Within r²SCAN, Y$_2$Ag$_2$SeS$_3$ (space group #8) is found to have an energy above the ground-state hull of 27 meV per atom, an E$_{coh}$ of 4.70 eV/atom and a ρ$_{calc}$ of 5.23 g cm⁻³.
Within r2SCAN + spin-orbit coupling, Cs$_2$PtC$_2$ (space group #164) (remark: The undoped crystal's own electrons and holes change the coefficient by 10 μV/K or more up to 10¹⁸ per cm³ at 900 K, and the second set's often at heavier doping and lower temperature too. Those values hang on the gap, and on giving electrons and holes the same relaxation time. r2SCAN usually makes a gap too narrow. HSE06 gives these bands a gap of 1.53 eV) is found to have an intrinsic carrier density at 600 K of 1.1e+16 per cm³ and an intrinsic carrier density at 900 K of 4.9e+17 per cm³.
Zn$_2$PdO$_4$ (space group #91) (absolute temperature 600 K) was studied in r²SCAN, where its phonon frequency at which cumulative κ$_{lat}$ reaches 50% of the total equals 51 cm-1 and its phonon frequency at which cumulative κ$_{lat}$ reaches 90% of the total equals 95 cm-1.
β-NaFeO2-type CdGeN$_2$ (absolute temperature 600 K) was studied in r²SCAN, where its phonon frequency at 50% of cumulative κ$_{lat}$ (grain size 100 nm) equals 67 cm-1 and its phonon frequency at 90% of cumulative κ$_{lat}$ (grain size 100 nm) equals 222 cm-1.